According to transition-state theory on r²SCAN-D4//PBE0-D3(BJ), the gas-phase reaction Ta(NEt2)5 + NH3 → Ta(NH2)(NEt2)4 + HNEt2 (remark: not checked against measurements; the barrier from the reactants' complex may be much higher) has a log10 of the rate per molecule in s⁻¹ at a co-reactant partial pressure of 100 Pa and 200 °C of -2.2, a log10 of the rate per molecule in s⁻¹ at a co-reactant partial pressure of 100 Pa and 300 °C of -1.5 and a log10 of the rate per molecule in s⁻¹ at a co-reactant partial pressure of 100 Pa and 400 °C of -1.0. According to transition-state theory on CCSD(T)//PBE0-D3(BJ), the gas-phase reaction ZrEt4 + NH3 → ZrEt3(NH2) + C2H6 (remark: not checked against measurements; the barrier from the reactants' complex may be much higher) has a log10 of the rate per molecule in s⁻¹ at a co-reactant partial pressure of 100 Pa and 200 °C of -1.1, a log10 of the rate per molecule in s⁻¹ at a co-reactant partial pressure of 100 Pa and 300 °C of -0.6 and a log10 of the rate per molecule in s⁻¹ at a co-reactant partial pressure of 100 Pa and 400 °C of -0.3. At the transition-state theory on ωB97M-V//PBE0-D3(BJ) level, the gas-phase reaction MoBr4 + NH3 → MoBr3(NH2) + HBr (remark: not checked against measurements; the barrier from the reactants' complex may be much higher) shows a log10 of the rate per molecule in s⁻¹ at a co-reactant partial pressure of 100 Pa and 200 °C of -3.7, a log10 of the rate per molecule in s⁻¹ at a co-reactant partial pressure of 100 Pa and 300 °C of -2.4 and a log10 of the rate per molecule in s⁻¹ at a co-reactant partial pressure of 100 Pa and 400 °C of -1.5. According to transition-state theory on CCSD(T)//PBE0-D3(BJ), the gas-phase reaction HfEt4 + NH3 → HfEt3(NH2) + C2H6 (remark: not checked against measurements; the barrier from the reactants' complex may be much higher) has a log10 of the rate per molecule in s⁻¹ at a co-reactant partial pressure of 100 Pa and 200 °C of -1.1, a log10 of the rate per molecule in s⁻¹ at a co-reactant partial pressure of 100 Pa and 300 °C of -0.6 and a log10 of the rate per molecule in s⁻¹ at a co-reactant partial pressure of 100 Pa and 400 °C of -0.1. According to transition-state theory on ωB97M(2)//PBE0-D3(BJ), the gas-phase reaction Ni(dmap)2 + H2 → NiH(dmap) + Hdmap (dmap: 1-dimethylamino-2-propoxo) (remark: not checked against measurements; the saddle lies below the separated products; far from the other functionals; a ground state's spin is unsure; the products need a change of spin; oxidative addition wasn't searched) has a log10 of the rate per molecule in s⁻¹ at a co-reactant partial pressure of 100 Pa and 200 °C of -13.7, a log10 of the rate per molecule in s⁻¹ at a co-reactant partial pressure of 100 Pa and 300 °C of -10.6 and a log10 of the rate per molecule in s⁻¹ at a co-reactant partial pressure of 100 Pa and 400 °C of -8.4. According to transition-state theory on r²SCAN-D4//PBE0-D3(BJ), the gas-phase reaction Y(Me-amd)3 + H2O → Y(OH)(Me-amd)2 + HMe-amd (Me-amd: N,N'-dimethylacetamidinato) (remark: not checked against measurements; the saddle lies below the separated products; the reactants first form a complex; the barrier from the reactants' complex may be much higher) has a log10 of the rate per molecule in s⁻¹ at a co-reactant partial pressure of 100 Pa and 400 °C of 6.7. According to transition-state theory on ωB97M(2)//PBE0-D3(BJ), the gas-phase reaction Ni(EtCp)2 + NH3 → Ni(EtCp)(NH2) + EtCpH (remark: not checked against measurements; the barrier from the reactants' complex may be much higher) has a log10 of the rate per molecule in s⁻¹ at a co-reactant partial pressure of 100 Pa and 200 °C of -15.5, a log10 of the rate per molecule in s⁻¹ at a co-reactant partial pressure of 100 Pa and 300 °C of -12.4 and a log10 of the rate per molecule in s⁻¹ at a co-reactant partial pressure of 100 Pa and 400 °C of -10.2. At the transition-state theory on ωB97M(2)//PBE0-D3(BJ) level, the gas-phase reaction PdCp2 + H2O → PdCp(OH) + CpH (remark: not checked against measurements; the saddle lies below the separated products; a ground state's spin is unsure; the barrier from the reactants' complex may be much higher) shows a log10 of the rate per molecule in s⁻¹ at a co-reactant partial pressure of 100 Pa and 200 °C of -11.2, a log10 of the rate per molecule in s⁻¹ at a co-reactant partial pressure of 100 Pa and 300 °C of -8.7 and a log10 of the rate per molecule in s⁻¹ at a co-reactant partial pressure of 100 Pa and 400 °C of -6.9. At the transition-state theory on r²SCAN-D4//PBE0-D3(BJ) level, the gas-phase reaction SiH2(NMe2)2 + NH3 → SiH2(NH2)(NMe2) + HNMe2 (remark: not checked against measurements; the barrier from the reactants' complex may be much higher) shows a log10 of the rate per molecule in s⁻¹ at a co-reactant partial pressure of 100 Pa and 200 °C of -8.8, a log10 of the rate per molecule in s⁻¹ at a co-reactant partial pressure of 100 Pa and 300 °C of -7.0 and a log10 of the rate per molecule in s⁻¹ at a co-reactant partial pressure of 100 Pa and 400 °C of -5.7. At the transition-state theory on CCSD(T)//PBE0-D3(BJ) level, the gas-phase reaction GaCp3 + H2O → GaCp2(OH) + CpH (remark: not checked against measurements; the barrier from the reactants' complex may be much higher) shows a log10 of the rate per molecule in s⁻¹ at a co-reactant partial pressure of 100 Pa and 200 °C of -0.1, a log10 of the rate per molecule in s⁻¹ at a co-reactant partial pressure of 100 Pa and 300 °C of 0.2 and a log10 of the rate per molecule in s⁻¹ at a co-reactant partial pressure of 100 Pa and 400 °C of 0.5. According to transition-state theory on PBE0-D3(BJ), the gas-phase reaction NbCl5 + NH3 → NbCl4(NH2) + HCl (remark: not checked against measurements; the barrier from the reactants' complex may be much higher) has a log10 of the rate per molecule in s⁻¹ at a co-reactant partial pressure of 100 Pa and 200 °C of -0.5, a log10 of the rate per molecule in s⁻¹ at a co-reactant partial pressure of 100 Pa and 300 °C of 0.1 and a log10 of the rate per molecule in s⁻¹ at a co-reactant partial pressure of 100 Pa and 400 °C of 0.5. At the transition-state theory on CCSD(T)//PBE0-D3(BJ) level, the gas-phase reaction SeEt2 + H2O → SeEt(OH) + C2H6 (remark: not checked against measurements; the barrier from the reactants' complex may be much higher) shows a log10 of the rate per molecule in s⁻¹ at a co-reactant partial pressure of 100 Pa and 200 °C of -37.3, a log10 of the rate per molecule in s⁻¹ at a co-reactant partial pressure of 100 Pa and 300 °C of -30.2 and a log10 of the rate per molecule in s⁻¹ at a co-reactant partial pressure of 100 Pa and 400 °C of -25.2. At the transition-state theory on ωB97M-V//PBE0-D3(BJ) level, the gas-phase reaction SiH2(NEt2)2 + HF → SiHF(NEt2)2 + H2 (remark: not checked against measurements; the barrier from the reactants' complex may be much higher) shows a log10 of the rate per molecule in s⁻¹ at a co-reactant partial pressure of 100 Pa and 200 °C of -8.9, a log10 of the rate per molecule in s⁻¹ at a co-reactant partial pressure of 100 Pa and 300 °C of -7.0 and a log10 of the rate per molecule in s⁻¹ at a co-reactant partial pressure of 100 Pa and 400 °C of -5.7. According to transition-state theory on ωB97M-V//PBE0-D3(BJ), the gas-phase reaction VCl4 + NH3 → VCl3(NH2) + HCl (remark: not checked against measurements; the barrier from the reactants' complex may be much higher) has a log10 of the rate per molecule in s⁻¹ at a co-reactant partial pressure of 100 Pa and 200 °C of -4.9, a log10 of the rate per molecule in s⁻¹ at a co-reactant partial pressure of 100 Pa and 300 °C of -3.5 and a log10 of the rate per molecule in s⁻¹ at a co-reactant partial pressure of 100 Pa and 400 °C of -2.5. According to transition-state theory on ωB97M(2)//PBE0-D3(BJ), the gas-phase reaction Co(Me-amd)3 + H2O → Co(OH)(Me-amd)2 + HMe-amd (Me-amd: N,N'-dimethylacetamidinato) (remark: not checked against measurements; the saddle lies below the separated products; far from the other functionals; the products need a change of spin; the barrier from the reactants' complex may be much higher) has a log10 of the rate per molecule in s⁻¹ at a co-reactant partial pressure of 100 Pa and 200 °C of -3.7, a log10 of the rate per molecule in s⁻¹ at a co-reactant partial pressure of 100 Pa and 300 °C of -2.7 and a log10 of the rate per molecule in s⁻¹ at a co-reactant partial pressure of 100 Pa and 400 °C of -1.9. According to transition-state theory on CCSD(T)//PBE0-D3(BJ), the gas-phase reaction AsCl3 + NH3 → AsCl2(NH2) + HCl (remark: not checked against measurements; the barrier from the reactants' complex may be much higher) has a log10 of the rate per molecule in s⁻¹ at a co-reactant partial pressure of 100 Pa and 200 °C of -1.1, a log10 of the rate per molecule in s⁻¹ at a co-reactant partial pressure of 100 Pa and 300 °C of -0.4 and a log10 of the rate per molecule in s⁻¹ at a co-reactant partial pressure of 100 Pa and 400 °C of 0.1. At the transition-state theory on ωB97M(2)//PBE0-D3(BJ) level, the gas-phase reaction Zn(OtBu)2 + NH3 → Zn(NH2)(OtBu) + tBuOH (remark: not checked against measurements; the saddle lies below the separated products; the reactants first form a complex; the barrier from the reactants' complex may be much higher) shows a log10 of the rate per molecule in s⁻¹ at a co-reactant partial pressure of 100 Pa and 200 °C of 1.7, a log10 of the rate per molecule in s⁻¹ at a co-reactant partial pressure of 100 Pa and 300 °C of 1.8 and a log10 of the rate per molecule in s⁻¹ at a co-reactant partial pressure of 100 Pa and 400 °C of 1.8. At the transition-state theory on r²SCAN-D4//PBE0-D3(BJ) level, the gas-phase reaction Ge(NEtMe)4 + H2O → Ge(NEtMe)3(OH) + HNEtMe (remark: not checked against measurements; the barrier from the reactants' complex may be much higher) shows a log10 of the rate per molecule in s⁻¹ at a co-reactant partial pressure of 100 Pa and 200 °C of -4.4, a log10 of the rate per molecule in s⁻¹ at a co-reactant partial pressure of 100 Pa and 300 °C of -3.2 and a log10 of the rate per molecule in s⁻¹ at a co-reactant partial pressure of 100 Pa and 400 °C of -2.4. According to transition-state theory on ωB97M-V//PBE0-D3(BJ), the gas-phase reaction OsCp2 + H2O → OsCp(OH) + CpH (remark: not checked against measurements; the saddle lies below the separated products; the barrier from the reactants' complex may be much higher) has a log10 of the rate per molecule in s⁻¹ at a co-reactant partial pressure of 100 Pa and 200 °C of -21.9, a log10 of the rate per molecule in s⁻¹ at a co-reactant partial pressure of 100 Pa and 300 °C of -17.4 and a log10 of the rate per molecule in s⁻¹ at a co-reactant partial pressure of 100 Pa and 400 °C of -14.3. According to transition-state theory on r²SCAN-D4//PBE0-D3(BJ), the gas-phase reaction SiH3Cl + HF → SiH2FCl + H2 (remark: not checked against measurements; the barrier from the reactants' complex may be much higher) has a log10 of the rate per molecule in s⁻¹ at a co-reactant partial pressure of 100 Pa and 200 °C of -7.5, a log10 of the rate per molecule in s⁻¹ at a co-reactant partial pressure of 100 Pa and 300 °C of -5.6 and a log10 of the rate per molecule in s⁻¹ at a co-reactant partial pressure of 100 Pa and 400 °C of -4.2. According to transition-state theory on PBE0-D3(BJ), the gas-phase reaction Zr(NEtMe)4 + HF → ZrF(NEtMe)3 + HNEtMe (remark: not checked against measurements; the reactants first form a complex; the barrier from the reactants' complex may be much higher; at the collision or kT/h limit) has a log10 of the rate per molecule in s⁻¹ at a co-reactant partial pressure of 100 Pa and 200 °C of 6.9. According to transition-state theory on PBE0-D3(BJ), the gas-phase reaction TiCp2Cl2 + H2 → TiCp2HCl + HCl (remark: not checked against measurements) has a log10 of the rate per molecule in s⁻¹ at a co-reactant partial pressure of 100 Pa and 200 °C of -9.7, a log10 of the rate per molecule in s⁻¹ at a co-reactant partial pressure of 100 Pa and 300 °C of -7.3 and a log10 of the rate per molecule in s⁻¹ at a co-reactant partial pressure of 100 Pa and 400 °C of -5.7. According to transition-state theory on ωB97M(2)//PBE0-D3(BJ), the gas-phase reaction Te(OiPr)2 + H2O → Te(OH)(OiPr) + iPrOH (remark: not checked against measurements; the barrier from the reactants' complex may be much higher) has a log10 of the rate per molecule in s⁻¹ at a co-reactant partial pressure of 100 Pa and 200 °C of -5.2, a log10 of the rate per molecule in s⁻¹ at a co-reactant partial pressure of 100 Pa and 300 °C of -3.9 and a log10 of the rate per molecule in s⁻¹ at a co-reactant partial pressure of 100 Pa and 400 °C of -3.0. According to transition-state theory on PBE0-D3(BJ), the gas-phase reaction Ir(EtCp)(CO)2 + H2 → IrH(CO)2 + EtCpH (remark: not checked against measurements; the saddle lies below the separated products; oxidative addition wasn't searched) has a log10 of the rate per molecule in s⁻¹ at a co-reactant partial pressure of 100 Pa and 200 °C of -12.2, a log10 of the rate per molecule in s⁻¹ at a co-reactant partial pressure of 100 Pa and 300 °C of -9.4 and a log10 of the rate per molecule in s⁻¹ at a co-reactant partial pressure of 100 Pa and 400 °C of -7.4. At the transition-state theory on ωB97M(2)//PBE0-D3(BJ) level, the gas-phase reaction TiCp2Me2 + H2O → TiCpMe2(OH) + CpH (remark: not checked against measurements; the barrier from the reactants' complex may be much higher) shows a log10 of the rate per molecule in s⁻¹ at a co-reactant partial pressure of 100 Pa and 200 °C of -10.0, a log10 of the rate per molecule in s⁻¹ at a co-reactant partial pressure of 100 Pa and 300 °C of -7.7 and a log10 of the rate per molecule in s⁻¹ at a co-reactant partial pressure of 100 Pa and 400 °C of -6.1. According to transition-state theory on ωB97M(2)//PBE0-D3(BJ), the gas-phase reaction YI3 + H2O → YI2(OH) + HI (remark: not checked against measurements; the saddle lies below the separated products; the reactants first form a complex; the barrier from the reactants' complex may be much higher) has a log10 of the rate per molecule in s⁻¹ at a co-reactant partial pressure of 100 Pa and 200 °C of 4.5, a log10 of the rate per molecule in s⁻¹ at a co-reactant partial pressure of 100 Pa and 300 °C of 5.0 and a log10 of the rate per molecule in s⁻¹ at a co-reactant partial pressure of 100 Pa and 400 °C of 5.2. At the transition-state theory on ωB97M-V//PBE0-D3(BJ) level, the gas-phase reaction TaEt5 + NH3 → TaEt4(NH2) + C2H6 (remark: not checked against measurements; the barrier from the reactants' complex may be much higher) shows a log10 of the rate per molecule in s⁻¹ at a co-reactant partial pressure of 100 Pa and 200 °C of -2.4, a log10 of the rate per molecule in s⁻¹ at a co-reactant partial pressure of 100 Pa and 300 °C of -1.5 and a log10 of the rate per molecule in s⁻¹ at a co-reactant partial pressure of 100 Pa and 400 °C of -0.9. According to transition-state theory on ωB97M-V//PBE0-D3(BJ), the gas-phase reaction Ru(acac)3 + HF → RuF(acac)2 + Hacac (acac: acetylacetonato) (remark: not checked against measurements; the saddle lies below the separated products; the barrier from the reactants' complex may be much higher) has a log10 of the rate per molecule in s⁻¹ at a co-reactant partial pressure of 100 Pa and 200 °C of -5.6, a log10 of the rate per molecule in s⁻¹ at a co-reactant partial pressure of 100 Pa and 300 °C of -4.1 and a log10 of the rate per molecule in s⁻¹ at a co-reactant partial pressure of 100 Pa and 400 °C of -3.1. According to transition-state theory on r²SCAN-D4//ωB97M-V, the gas-phase reaction CoCp(C2H4)2 + NH3 → Co(NH2)(C2H4)2 + CpH (remark: not checked against measurements; the products need a change of spin; the barrier from the reactants' complex may be much higher) has a log10 of the rate per molecule in s⁻¹ at a co-reactant partial pressure of 100 Pa and 200 °C of -18.9, a log10 of the rate per molecule in s⁻¹ at a co-reactant partial pressure of 100 Pa and 300 °C of -15.0 and a log10 of the rate per molecule in s⁻¹ at a co-reactant partial pressure of 100 Pa and 400 °C of -12.2. At the transition-state theory on ωB97M(2)//PBE0-D3(BJ) level, the gas-phase reaction SiH2I2 + HF → SiHFI2 + H2 (remark: not checked against measurements; the barrier from the reactants' complex may be much higher) shows a log10 of the rate per molecule in s⁻¹ at a co-reactant partial pressure of 100 Pa and 200 °C of -11.8, a log10 of the rate per molecule in s⁻¹ at a co-reactant partial pressure of 100 Pa and 300 °C of -9.1 and a log10 of the rate per molecule in s⁻¹ at a co-reactant partial pressure of 100 Pa and 400 °C of -7.3. At the transition-state theory on r²SCAN-D4//PBE0-D3(BJ) level, the gas-phase reaction NiCp2 + H2 → NiCpH + CpH (remark: not checked against measurements; the saddle lies below the separated products; oxidative addition wasn't searched) shows a log10 of the rate per molecule in s⁻¹ at a co-reactant partial pressure of 100 Pa and 200 °C of -10.9, a log10 of the rate per molecule in s⁻¹ at a co-reactant partial pressure of 100 Pa and 300 °C of -8.2 and a log10 of the rate per molecule in s⁻¹ at a co-reactant partial pressure of 100 Pa and 400 °C of -6.2. At the transition-state theory on ωB97M-V//PBE0-D3(BJ) level, the gas-phase reaction CoCp2 + HF → CoCpF + CpH (remark: not checked against measurements; unsure, as CCSD(T) disagrees; a ground state's spin is unsure; the products need a change of spin; the barrier from the reactants' complex may be much higher) shows a log10 of the rate per molecule in s⁻¹ at a co-reactant partial pressure of 100 Pa and 200 °C of -6.0, a log10 of the rate per molecule in s⁻¹ at a co-reactant partial pressure of 100 Pa and 300 °C of -4.4 and a log10 of the rate per molecule in s⁻¹ at a co-reactant partial pressure of 100 Pa and 400 °C of -3.2.